Simulation summary

Q: What does HSE06 give for a regular C-C bond with added NH near the interface of SiO2 on the polar faces of 4H-SiC (model 4) (1.1 Å from the SiO2/4H-SiC(0001) Si-face interface (interface 1), on the 4H-SiC side) (remark: one site in one model; the defect moves or rebonds away from this site; its depth differs with its charge; this method missed its lab check)?
A: The isotropic C-13 hyperfine coupling of the atom with the most spin at charge state +1 is 87.6 MHz.